r2SCAN+rVV10 gives Pb at the Au position in Cs5AuO2Se in P4/mmm, No. 123 (1 in 4) a total spin moment ms of the cell of 1 μB and a largest local spin magnetic moment μ_spin of 0.052 μB.